Within r²SCAN, neutral tantalum on the hafnium site in Hf1 N2 Ta2 Zr1 (P4mm) (24-atom supercell, referenced to the pure elements) (remark: doubtful: it includes the strain energy of another functional's geometry) is found to have an E_form of 0.35 eV.